Computed values

r²SCAN predicts that vanadium substituting for tantalum in Sr2ZrTaO6 [P-1] (1 in 4) has a ΔE_sub of -1.35 eV.